Q: What does HSE06 give for a substitutional Ti impurity at the Al site (Ti$_{Al}$) in luzonite-type AlGa$_{3}$As$_{4}$ (an ordered alloy) (remark: this method missed its lab check on levels)?
A: The emission width at 300 K (electron capture at charge +1) is 0.21 eV.